Within LDA, the (110) surface plane of Pd₇Al₃ (space group C2/m) (t_film = 15.4 Å) is found to have a theoretical band gap of 0.0 eV. The (110) surface plane of Co₂GaGe (space group Fm3̄m) (t_film = 6.1 Å) was studied in HSE06, where its theoretical band gap equals 0.0 eV. Within HSE06, YNbN2 (space group Pnma) is found to have a theoretical band gap of 0.0 eV. The (001) surface plane of SrPd₄In₆ (space group I4̄2m) (t_film = 10.0 Å) was studied in WC, where its theoretical band gap equals 0.0 eV.